Within r²SCAN+rVV10, rhombohedral NaPt2S3 (space group R-3m, No. 166) is found to have an E_form of -0.70 eV/atom.

monoclinic titanium nitride fluoride (space group P21/c, No. 14) was studied in optB86b-vdW, where its crystallographic density Dx equals 4.35 g cm⁻³ and its formation energy ΔEcp relative to the most competing phases equals 51 meV atom⁻¹.

rock-salt YSe (space group Fm-3m) was studied in r²SCAN, where its electrical resistivity of a square nanowire 8 nm wide at 300 K (r2SCAN) equals 47.5 μΩ·cm.

Within r²SCANh, cubic PdCuAl2 (space group Fm-3m, No. 225) is found to have an E_form of -0.62 eV/atom.

rhombohedral YZn2SbO6 (space group R3, No. 146) was studied in HSE06, where its calculated band gap equals 3.98 eV.

Within Boltzmann equation in r²SCAN, hexagonal Ca3Rh(CN)3 (space group P63/m, No. 176) (temperature: 300) is found to have a Tr(κL)/3 at 300 K from DFT (r2SCAN) and the Boltzmann transport equation of 1.81 W m⁻¹ K⁻¹.

tetragonal ReAlSi (space group P4/mmm, No. 123) was studied in PBE, where its minimum plasma frequency over all directions equals 1.70 eV, its maximum plasma frequency over all directions equals 2.08 eV, its root-mean-square Fermi speed ⟨v_F²⟩^(1/2) equals 3.92 10⁵ m/s, its ρλ product equals 61.1 10⁻¹⁶ Ω m², its resistivity times electron mean free path along the axis where the product is smallest equals 50.5 10⁻¹⁶ Ω m² and its resistivity times electron mean free path along the axis where the product is largest equals 68.4 10⁻¹⁶ Ω m².

Within r²SCAN, tetragonal LaMgSiB3 (space group P4/mmm, No. 123) is found to have a net spin moment of 0.00 μB/atom.

Within r²SCAN, tetragonal Sr2AlSbO6 (space group I4/m, No. 87) is found to have an E_form of -2.79 eV/atom.

tetragonal CsPt2Al2 (space group I4/mmm, No. 139) was studied in r²SCAN+rVV10, where its crystallographic density Dx equals 7.63 g cm⁻³, its cohesive energy (E_coh) equals 4.65 eV/atom and its total DOS at the Fermi energy equals 0.484 per eV per atom.

NiHg (space group Pm-3m) (compare: mixture) was studied in LDA against the same mixture, where its formation energy with respect to competing phases (LDA) equals 124 meV atom⁻¹.

cubic MgOsZnH6 (space group F-43m, No. 216) was studied in HSE06, where its calculated minimum direct energy gap equals 4.36 eV.